Computed values

With r²SCAN-L, we obtain for Ni₆TiSiGe₃ in #187 (remark: doubtful: it includes the strain energy of another functional's geometry) an energy of mixing ΔE_mix (reference states: Ni₆TiGe₄ and Ni₆TiSi₄, both in space group P6̄m2) of -17.36 meV atom⁻¹.

With r²SCAN-L, we obtain for Ni₆TiSi₃Ge in #38 (remark: doubtful: it includes the strain energy of another functional's geometry) an energy of mixing ΔE_mix (reference states: Ni₆TiGe₄ and Ni₆TiSi₄, both in space group P6̄m2) of -5.639 meV atom⁻¹.